Simulation summary

With HSE06-D3(BJ)//r2SCAN+rVV10, we obtain for the reaction O-H* + Hf(NMe2)4 → O-Hf(NMe2)3* + HNMe2 (Hf(NMe2)4 = tetrakis(dimethylamido)hafnium) at a full inhibitor layer of 1-hexyne (bound by BuCCH + OH* → C6H9* + H2O; 5.0 per nm²) on amorphous HfO2 surface with an OH density of 6.7 nm⁻² (1.19 nm² supercell) (remark: not checked against measurements; from a constrained structure, not a true saddle; one patch of a glass that a learned potential made) an apparent activation energy relative to the separated reactants of 4.97 eV, an Ea from the adsorbed state of 5.75 eV and an inhibitor-induced shift in transition-state energy (inhibited minus uninhibited surface, each at its best site) of 7.03 eV.

With transition-state theory on rev-vdW-DF2//r2SCAN+rVV10, we obtain for dimethylamine adsorbed on a full inhibitor layer of (dimethylamino)trimethylsilane (bound by SiMe3(NMe2) + H* → SiC3H9* + C2H7N; 0.7 per nm²) on methylated a-SiO2 representing SiOCH, with surface densities of 2.8 nm⁻² for Si-CH3 and 1.4 nm⁻² for OH (1.45 nm² supercell) (remark: r2SCAN+rVV10 missed its lab check on layers' densities and losses; one patch of a glass that a learned potential made; the slab may have a lower form) a log10 of the rate coefficient for molecular desorption in s⁻¹ at 150 °C of 12.9.

With r2SCAN+rVV10, we obtain for the reaction Mo(CO)6 → Mo(CO)5* + CO* at a full inhibitor layer of octylphosphonic acid (bound by OctPO3H2 → PC8H18O3* + ½ H2; 5.0 per nm²), less one molecule per cell, on clean (100)-oriented TiN surface (1.78 nm² supercell) (remark: not checked against measurements; a surface atom is drawn up, over an unknown barrier; from a constrained structure, not a true saddle; its electronic state is in doubt) an apparent activation energy relative to the separated reactants of 6.41 eV, an Ea from the adsorbed state of 7.00 eV and an inhibitor-induced shift in transition-state energy (inhibited minus uninhibited surface, each at its best site) of 7.50 eV.

Calculations on tricarbonyl(trimethylenemethane)ruthenium adsorbed on a full inhibitor layer of butyl(dimethylamino)dimethylsilane (bound by SiMe2(nBu)(NMe2) → SiC8H20N* + ½ H2; 1.9 per nm²) on clean Ru(0001) (1.57 nm² supercell) with transition-state theory on optB88-vdW//r2SCAN+rVV10 (remark: not checked against measurements; it binds more strongly between the inhibitors; with estimated vibrations) yield a log10 of the rate coefficient for molecular desorption in s⁻¹ at 150 °C of 11.3 and a log10 of the rate coefficient for molecular desorption in s⁻¹ at 250 °C of 12.5.

Calculations on the reaction [C6H6N]* + SiH(NMe2)3 → NMe2* + [C6H6N]SiH(NMe2)2 (SiH(NMe2)3 = tris(dimethylamino)silane) at a full inhibitor layer of aniline (bound by aniline → C6H6N* + ½ H2; 5.4 per nm²), less one molecule per cell, on clean Cu(111) (1.48 nm² supercell) with rev-vdW-DF2//r2SCAN+rVV10 (remark: not checked against measurements; a lower path may exist; a surface atom is drawn up, over an unknown barrier; an inhibitor lifts off the surface, over an unknown barrier; from a constrained structure, not a true saddle) yield an apparent activation energy relative to the separated reactants of 3.66 eV and an Ea from the adsorbed state of 4.15 eV.

Calculations on the reaction AlEt3 → C6H14Al* + H* (by C-H scission; AlEt3 = triethylaluminium) at a full inhibitor layer of aniline (bound by aniline → C6H6N* + ½ H2; 2.7 per nm²) on clean W(110) (1.48 nm² supercell) with rev-vdW-DF2//r2SCAN+rVV10 (remark: not checked against measurements; an unconfirmed saddle; the inhibitors move aside, over an unknown barrier) yield an apparent activation energy relative to the separated reactants of 0.43 eV, an Ea from the adsorbed state of 1.56 eV and an inhibitor-induced shift in transition-state energy (inhibited minus uninhibited surface, each at its best site) of 2.35 eV.